Calculated properties

a bilayer of α-In2Se3 (fourfold side down) on α-In2Se3 (fourfold side up) in AcBbA AbBcA stacking (under a vertical pressure of 2 GPa, sites lettered from the bottom, anions in capitals) was studied in rev-vdW-DF2 (remark: not checked against measurements; a layer's own planes slip at some shifts, so it may keep its form only by symmetry; sensitive to the choice of valence shells), where its energy (enthalpy) relative to AcBbA BcCaB stacking equals 229.80 meV per unit cell and its interlayer spacing between the facing atomic planes equals 3.492 Å.